According to DFT (LDA), Co2PdNi3 (#156) has an electronic density of states near the Fermi level (within about 0.2 eV) of 1.238 states/eV per atom, a spin polarization ratio near the Fermi energy of -72.20 % and a largest local spin magnetic moment μ_spin of 1.714 μB. At the SCAN level, W2CuAl5 (P4/mmm) (-0.8% biaxial strain in the (110) plane) (remark: doubtful) shows an electronic density of states near the Fermi level (within about 0.2 eV) of 0.094 states/eV per atom. At the DFT (LDA) level, NbWSe3Te (#156) (+1.5% (0001) biaxial strain) shows an electronic density of states near the Fermi level (within about 0.2 eV) of 0.596 states/eV per atom. At the DFT (r2SCAN) level, TaNiSi (#216) shows an electronic density of states near the Fermi level (within about 0.2 eV) of 0.683 states/eV per atom, a ⟨v_F⟩ of 4.009 10⁵ m/s, a Voigt–Reuss–Hill shear modulus of 81.84 GPa, a Hill-averaged Young's modulus of 216.3 GPa, a single-crystal elastic constant C11 of 304.9 GPa and a single-crystal elastic constant C12 of 150.3 GPa. At the optB86b-vdW level, RuCoPtSi6 (#156) (in the RuCoNiSi6 lattice) shows an electronic density of states near the Fermi level (within about 0.2 eV) of 0.329 states/eV per atom. According to DFT (LDA), Mn3Fe3SnGe (#187) has an electronic density of states near the Fermi level (within about 0.2 eV) of 0.883 states/eV per atom, a spin polarization ratio near the Fermi energy of 19.75 % and a largest local spin magnetic moment μ_spin of 1.774 μB. At the DFT-PBEsol level, RuCoSnAl (#99) shows an electronic density of states near the Fermi level (within about 0.2 eV) of 0.406 states/eV per atom, a spin polarization ratio near the Fermi energy of -8.86 % and a largest local spin magnetic moment μ_spin of 0.355 μB. According to DFT-PBEsol, CsCl-type NdCd (+2% (110) biaxial strain) has an electronic density of states near the Fermi level (within about 0.2 eV) of 4.179 states/eV per atom, a ⟨v_F⟩ of 0.928 10⁵ m/s, a spin polarization ratio near the Fermi energy of 85.93 %, a largest local spin magnetic moment μ_spin of 3.260 μB, an E_strained − E_unstrained of 5.607 meV/atom and an average in-plane stress (σ_xx + σ_yy)/2 (tensile > 0) of 1.690 GPa. According to DFT-PBE, Sr2Hg4CdAl (#166) (in the Sr2Hg4CdIn lattice) has an electronic density of states near the Fermi level (within about 0.2 eV) of 0.468 states/eV per atom. According to DFT-PBEsol, a sheet of HfPtS2Te2 (-0.75% uniaxial strain along a shortest lattice vector) (remark: doubtful) has an electronic density of states near the Fermi level (within about 0.2 eV) of 0.265 states/eV per atom. According to DFT-PBEsol, RuGa (#123) (at a pressure of 3 GPa) has an electronic density of states near the Fermi level (within about 0.2 eV) of 0.912 states/eV per atom and a ⟨v_F⟩ of 4.726 10⁵ m/s. At the DFT (r2SCAN) level, Zr4C3N (#166) shows an electronic density of states near the Fermi level (within about 0.2 eV) of 0.154 states/eV per atom. At the PBE+D3(BJ) level, VPt2Se4Te2 (C2/m) (+0.8% uniaxial strain along [010]) shows an electronic density of states near the Fermi level (within about 0.2 eV) of 0.556 states/eV per atom, a spin polarization ratio near the Fermi energy of 60.57 %, a largest local spin magnetic moment μ_spin of 1.536 μB, an E_strained − E_unstrained of 0.361 meV/atom and a σ (uniaxial, tension positive) of 0.644 GPa. At the DFT-PBEsol level, Hg4SnSeTe4 (#160) (remark: doubtful) shows an electronic density of states near the Fermi level (within about 0.2 eV) of 0.363 states/eV per atom. At the DFT-PBEsol level, ordered NiGe0.5Si0.5 (#11) (-0.8% (100) biaxial strain) shows an electronic density of states near the Fermi level (within about 0.2 eV) of 0.286 states/eV per atom and an average in-plane stress (σ_xx + σ_yy)/2 (tensile > 0) of -1.454 GPa. At the DFT-PBEsol level, L12 LaPd3 (#221) (-3% (001) biaxial strain) (remark: doubtful) shows an electronic density of states near the Fermi level (within about 0.2 eV) of 0.253 states/eV per atom. At the DFT (LDA) level, Zr3Nb2N5 (#166) (at a pressure of 3 GPa) shows an electronic density of states near the Fermi level (within about 0.2 eV) of 0.347 states/eV per atom. At the LDA (VWN) level, TiVSi4 (#38) (+2.4% (001) biaxial strain) shows an electronic density of states near the Fermi level (within about 0.2 eV) of 0.536 states/eV per atom. According to revPBE, GaP (P63/mmc) has an electronic density of states near the Fermi level (within about 0.2 eV) of 0.357 states/eV per atom. At the WC level, a sheet of VWTe4 shows an electronic density of states near the Fermi level (within about 0.2 eV) of 0.468 states/eV per atom, a spin polarization ratio near the Fermi energy of -27.45 % and a largest local spin magnetic moment μ_spin of 0.855 μB. At the DFT-PBEsol level, NiCuZn2 (#47) shows an electronic density of states near the Fermi level (within about 0.2 eV) of 0.413 states/eV per atom and a ⟨v_F⟩ of 6.536 10⁵ m/s. At the DFT (LDA) level, WTaS2Se2 (#156) (in the WReS2Se2 lattice) shows an electronic density of states near the Fermi level (within about 0.2 eV) of 0.467 states/eV per atom. According to DFT-PBE, RuSi2 (#225) has an electronic density of states near the Fermi level (within about 0.2 eV) of 0.772 states/eV per atom and a ⟨v_F⟩ of 5.416 10⁵ m/s. At the rSCAN level, Si5C3 (#6) (uniaxial strain ∥ [100]: +2%) shows an electronic density of states near the Fermi level (within about 0.2 eV) of 0.129 states/eV per atom. According to DFT (LDA), VNbTa2Si2 (#38) (at a pressure of 6 GPa) has an electronic density of states near the Fermi level (within about 0.2 eV) of 0.507 states/eV per atom. At the DFT-PBE level, fluorite-type cobalt disilicide (#225) shows an electronic density of states near the Fermi level (within about 0.2 eV) of 0.350 states/eV per atom and a ⟨v_F⟩ of 7.387 10⁵ m/s. According to WC, AgCu2Ge (#216) (at a pressure of 6 GPa) has an electronic density of states near the Fermi level (within about 0.2 eV) of 0.221 states/eV per atom and a ⟨v_F⟩ of 10.42 10⁵ m/s. According to LAK, B2 TiRu (#221) has an electronic density of states near the Fermi level (within about 0.2 eV) of 0.200 states/eV per atom and a ⟨v_F⟩ of 7.085 10⁵ m/s. According to DFT (r2SCAN), aluminium antimonide (#63) has an electronic density of states near the Fermi level (within about 0.2 eV) of 0.379 states/eV per atom and an E − E_ZB of 273.6 meV/atom. At the DFT (LDA) level, cubic titanium(IV) carbide shows an electronic density of states near the Fermi level (within about 0.2 eV) of 0.154 states/eV per atom, a ⟨v_F⟩ of 5.521 10⁵ m/s, a Voigt–Reuss–Hill shear modulus of 201.9 GPa, a Hill-averaged Young's modulus of 492.1 GPa, a single-crystal elastic constant C11 of 601.2 GPa and a single-crystal elastic constant C12 of 136.0 GPa. In experiments on it, the shear modulus is 193.1 GPa, the Young's modulus is 462 GPa (298 K), the C11 is 512 GPa (single crystal) and the C12 is 113 GPa (cubic, single crystal, 298 K). At the DFT-PBE level, BaAg2Ga (#166) shows an electronic density of states near the Fermi level (within about 0.2 eV) of 0.554 states/eV per atom. At the r2SCAN+rVV10 level, HgZn2PBi (#99) (remark: doubtful) shows an electronic density of states near the Fermi level (within about 0.2 eV) of 0.287 states/eV per atom.